Simulation summary

silicon-I, Vac_Si-Al_Si, charge 0, spin 1/2, about C2h symmetry, nucleus: Si with 4 Si at 2.35 to 2.36 Å, 3.96 Å from the atom with the most spin, mean of 4 alike
functional: r2SCAN on HSE06 geometries
remark: sensitive to the k-mesh
net spin on the atom (in its Voronoi cell): 0.020 electrons

thermal atomic layer deposition of Ru on Ru(0001) from Ru(chd)(CO)3 and CH3CH(CH3)OH, with the metal precursor dosed first, doses: 10 Pa for 2 s then 100 Pa for 10 s, with 5 s purges, chd: 1,3-cyclohexadiene
functional: a mean-field microkinetic model on optB88-vdW//rev-vdW-DF2 (worse than guessing on published processes)
remark: this model missed its lab check; the model has no sink for the precursor's carbon, so any that stays limits growth; unlimited, CVD-like growth from an endless supply of gas, with solid C favoured
net Ru growth per cycle (100 °C): 2.4 atoms/nm²
net Ru growth per cycle (200 °C): 13 atoms/nm²
net Ru growth per cycle (300 °C): 840 atoms/nm²
net Ru growth per cycle (400 °C): 34000 atoms/nm²

gas-phase dissociative electron attachment e⁻ + Ni(CO)(CNMe) → Ni(CO)⁻ + CNMe, CNMe: methyl isocyanide
functional: ωB97M-V//ωB97X-D3(BJ)
remark: not checked against measurements
thermochemical threshold energy at 0 K: 1.52 eV

amorphous In-Ga-Zn oxide (In:Ga:Zn = 2:1:2), O atom (bonded to 2 In, 1 Ga and 1 Zn; 3.98 Å from the defect) at interstitial H (charge -1; as H on metal; nearest metals In at 1.9 Å, In at 2.0 Å, Zn at 3.1 Å, Zn at 3.2 Å and In at 3.3 Å)
functional: DFT-r2SCAN
remark: not checked against measurements; a learned potential made the glass; the structure isn't a minimum in HSE06; usually not the lowest form at this charge; without the cell's charged background, about 0.2 eV higher per unit of positive charge; with the core hole its sign may differ
initial-state O 1s binding-energy shift (relative to its element's mean in the defect-free film): 0.23 eV
initial-state O 1s binding-energy shift (relative to the same atom without the defect): -0.23 eV

CH3C(ads) → CH2C(ads) + H(ads) on CoSi(100) with mixed Co/Si termination
functional: r2SCAN+rVV10//rev-vdW-DF2
remark: not checked against measurements; the slab's lower magnetic state isn't used
reaction energy (each species adsorbed separately): 0.42 eV

wurtzite aluminum nitride in P63mc, Mo_Al, charge state +1, 2 unpaired electrons
functional: DFT-r2SCAN
displacement of Mo from the lattice site: 0.16 Å

cubic germanium in Fd-3m, interstitial Ge at the 30° Shockley partial, Burgers vector 1/6⟨112⟩, line along ⟨110⟩, glide plane (111), core structure: glide set, with its core atoms paired along the line, one defect per 16.1 Å of line
functional: DFT-r2SCAN
relaxation volume (in the bulk, charge 0): 23.7 Å³

a-In–Ga–Zn–O with cation ratio In:Ga:Zn = 1:1:2, O vacancy (charge +1; the missing O was bonded to 2 In and 2 Zn; nearest metals Zn at 2.0 Å, In at 2.1 Å, In at 2.3 Å, Zn at 2.5 Å and In at 3.2 Å)
functional: LAK on r2SCAN geometries
remark: not checked against measurements; a learned potential made the glass; this form is never the stable one in HSE06
standard deviation of the whole ESR pattern from In, Ga and H hyperfine splittings: 181.5 mT
standard deviation of the whole ESR pattern from In, Ga and H hyperfine splittings (without the nucleus that adds most): 66.2 mT
participation ratio of the spin (as a share of a cell of about 160 atoms): 0.100

dried amorphous SiO2, with strained, exposed Si and 1.4 free OH per nm², C atom (in C6H15O3Si; bonded to 2 H, O and C; one of 3 alike) of reacted Si(OEt)4 (split into C6H15O3Si (on O) and C2H5O (on Si)), coverage 0.69 per nm²
functional: r2SCAN+rVV10
remark: one small patch, and a learned potential made the glass; the surface is metastable, as it has a lower form; other products may be lower
bond length C-H: 1.10 Å
bond length C-O: 1.43 Å
bond length C-C: 1.51 Å
height above the adsorbate-free surface's top heavy atom: 2.5 Å

the aqueous conversion of [Ta(HPO4)(OH)3(H2O)2] (distorted octahedral, singlet, ligand bound by 1 phosphoryl O, protonated at phosphoryl O) to [Ta(H2PO4)(OH)4(H2O)] (octahedral, singlet, ligand bound by 1 phosphoryl O, protonated at phosphoryl O ×2), balanced by liquid water; ligand, in any protonation state: phosphate
functional: ωB97M-V/SMD//B3LYP-D4 with no outer waters
remark: not checked against measurements
standard Gibbs energy change at 25 °C: -6.4 kJ/mol

the gas-phase dissociation iPrCpH → C7H9 (SMILES C[CH]C1=CC=CC1) + CH3, parent molecule: 1-isopropylcyclopentadiene
functional: r2SCAN-D4//ωB97X-D3(BJ)
remark: not checked against measurements
bond dissociation energy at 0 K: 2.38 eV

aqueous conversion of [MoO2(C2H3O2)(C2H4O2)(OH)(H2O)] (distorted octahedral, singlet, ligand bound by 2 carboxyl O, protonated at carboxyl O) to [MoO2(C2H3O2)(C2H4O2)(OH)] (octahedral, singlet, ligand bound by 3 carboxyl O, protonated at carboxyl O), balanced by liquid water; ligand, in any protonation state: acetate
functional: PBE0-D3(BJ)/SMD//B3LYP-D4 with no outer waters
remark: not checked against measurements
standard Gibbs energy change at 25 °C: -13.5 kJ/mol

bcc molybdenum
functional: RPBE
lattice constant a: 3.175 Å
experiment: a = 3.14 Å

gas-phase reaction Mo(OH)6 → Mo(OH)5 + OH
functional: ωB97M(2)//PBE0-D3(BJ)
remark: not checked against measurements
bond dissociation enthalpy at 298 K: 226.0 kJ/mol

the reaction Si3H8* → SiH3SiHSiH3* + H* on Si-terminated TiSi(210) (axes b < c < a)
functional: RPBE//rev-vdW-DF2
remark: not checked against measurements; an adsorbate has partly split
reaction energy (each species adsorbed separately): -0.06 eV

CH4 adsorbed on Si-terminated ZrSi2(021) (axes c < a < b)
functional: r2SCAN+rVV10//rev-vdW-DF2
remark: the same calculation in rev-vdW-DF2 missed its lab check
adsorption energy (negative if bound): -0.13 eV

amorphous indium-zinc oxide (1:2 In:Zn), O atom (bonded to 1 In and 3 Zn; 2.85 Å from the defect) at an O vacancy holding two H (charge 0; as two H on metals; the missing O was bonded to 2 In and 2 Zn; nearest metals Zn at 1.9 Å, In at 2.1 Å, In at 2.2 Å, Zn at 3.0 Å and Zn at 3.3 Å)
functional: LAK on r2SCAN geometries
remark: such values missed their lab check; a learned potential made the glass
quadrupole coupling C_Q of ¹⁷O: 2.13 MHz

[Fe(CN)5(H2O)]²⁻(aq), octahedral, doublet, ligand bound by 5 C; ligand, in any protonation state: cyanide
functional: B3LYP-D4/C-PCM with no outer waters
highest harmonic wavenumber: 3815 cm-1

MoSi2 in I4/mmm, free-standing 0.91 nm thick (110) film, 4 atomic layers, 300 K, current along [1-1-1]
functional: DFT-r2SCAN
remark: not checked against measurements
ballistic conductance per width: 4.64 G₀/nm
ballistic conductance per cross-sectional area: 0.397 ×10¹⁵ S/m²
ratio to the bulk's ballistic conductance per area: 2.93
ratio to the bulk's conductivity (at the same constant relaxation time): 1.95

gaseous TeH(CF3), name: hydrido(trifluoromethyl)tellurium
functional: binary-encounter-Bethe (BEB) theory on Hartree-Fock orbitals with an ωB97M-V threshold
remark: not checked against measurements
total electron-impact ionization cross section at 70 eV: 8.64 Å²
total electron-impact ionization cross section at 100 eV: 8.70 Å²
total electron-impact ionization cross section at 200 eV: 7.33 Å²
total electron-impact ionization cross section at 500 eV: 4.57 Å²
total electron-impact ionization cross section at 1000 eV: 2.85 Å²

bare W(110), reaction MoF6 → MoF5* + F* at a full inhibitor layer of butanethiol (bound by BuSH → C4H9* + S* + ½ H2; 2.7 per nm²), 1.48 nm² cell, gas at 10 Pa
functional: transition-state theory on r2SCAN+rVV10
remark: not checked against measurements; a higher saddle may lie on the way; an unconfirmed saddle; its electronic state is in doubt; the inhibitors move aside, over an unknown barrier; with estimated vibrations
Arrhenius activation energy of the reaction from the adsorbed state (400 °C): 0.26 eV
log10 of the prefactor of the reaction from the adsorbed state in s⁻¹ (400 °C): 13.2
log10 of the rate constant of the reaction from the adsorbed state in s⁻¹ (400 °C): 11.3
log10 of the reverse rate constant in s⁻¹ (400 °C): 10.0
log10 of the forward rate per site in s⁻¹, ignoring the reverse reaction (400 °C): 4.1

Ca/Ge co-substituted AlN in the layered hexagonal phase, kept flat, with cation-site fractions of 8.33% and 8.33%, respectively, cell and ions relaxed to zero stress, single Al40Ca4Ge4N48 SQS cell
functional: DFT-r2SCAN
remark: not checked against measurements
lattice constant a: 3.356 Å
lattice constant c: 4.230 Å

InGaZnO4 (amorphous, quench rate = 270 K/ps), Ga atom (bonded to 4 O; 3.12 Å from the defect) at an O vacancy (charge +2; the missing O was bonded to 1 In, 1 Ga and 1 Zn; nearest metals In at 1.9 Å, Zn at 2.0 Å, Ga at 2.5 Å, Ga at 3.1 Å and Ga at 3.3 Å)
functional: DFT-r2SCAN
remark: not checked against measurements; a learned potential made the glass; without the cell's charged background, about 0.2 eV higher per unit of positive charge; with the core hole its sign may differ
initial-state Ga 1s binding-energy shift (relative to its element's mean in the defect-free film): 0.07 eV
initial-state Ga 1s binding-energy shift (relative to the same atom without the defect): -0.06 eV

isolated system of one neutral germanium atom and one neutral ruthenium atom, lowest electronic state found, classical scattering, repulsive part of the potential, Ge projectile on a stationary Ru target, lab-frame energy
functional: scalar-relativistic r2SCAN
remark: not checked against measurements
nuclear stopping cross section (at 172 eV): 360 eV Å²
nuclear stopping cross section (at 516 eV): 688 eV Å²
nuclear stopping cross section (at 1719 eV): 1240 eV Å²
nuclear stopping cross section (at 5156 eV): 2020 eV Å²

clean (111) surface of rhodium, O atom (bonded to 2 O, and to Rh of the surface) of intact adsorbed O3, surface concentration Γ = 1.01 nm⁻²
functional: PBEsol ΔSCF on r2SCAN+rVV10 geometries
remark: not checked against measurements; at best metastable, as a reacted form is lower
core-level O 1s binding-energy shift (relative to O bonded to 2 O in gaseous O3, after adding the adsorbate-free surface's work function): -8.80 eV

(111) face of bare copper, ordered monolayer of the thiol C7H8S (R-SH → RS* + ½ H2, R = benzyl), surface density 3.64 molecules per nm², 1 in each cell
functional: r2SCAN+rVV10 on rev-vdW-DF2 geometries
remark: this kind of calculation missed its lab check; without the metal adatoms that real thiolates bind; such changes were mostly too negative
change in work function on coating: -1.15 eV

cassiterite (tin dioxide), Ir_Sn
functional: DFT-HSE06
highest stable charge: 2 e
lowest stable charge: 0.00 e

rhombohedral Al5Mo in R-3c
functional: r2SCAN + Boltzmann transport
remark: this method missed its lab check
electron mean free path at 295 K, as ρλ over the phonon-limited resistivity (along a): 11.1 nm
electron mean free path at 295 K, as ρλ over the phonon-limited resistivity (along c): 9.85 nm
current-weighted electron mean free path at 295 K (along a): 12.0 nm
current-weighted electron mean free path at 295 K (along c): 11.6 nm

aqueous conversion of [NiCl3(H2O)3]⁻ (octahedral, triplet) to [NiCl3(H2O)]⁻ (tetrahedral, triplet), any H2O consumed or released counted as liquid water
functional: r2SCAN-D4/SMD//B3LYP-D4 with no outer waters
remark: not checked against measurements
standard Gibbs energy change at 25 °C: 14.2 kJ/mol

gas-phase dissociation 1-C6H12 → CH2CHCH2CH2CH2 + CH3, parent molecule: 1-hexene
functional: r2SCAN-D4//ωB97X-D3(BJ)
remark: not checked against measurements
bond dissociation energy at 0 K: 3.39 eV

anatase-phase TiO2 in which 3 Ga and 3 Ta replace Ti atoms in a cell of 8 formula units, P1, one SQS, σij = 0
functional: r2SCAN+rVV10
remark: not checked against measurements
largest displacement of O from its ideal site: 0.65 Å

gaseous IrH(acac)(OH), acac: acetylacetonate
functional: ωB97M-V//ωB97X-D3(BJ)
energy of the triplet relative to the singlet: 24.5 kJ/mol